Calculated properties

With HSE06, we obtain for Ca2GaNRh in P4/mmm, tetragonal a bulk modulus of 79 GPa.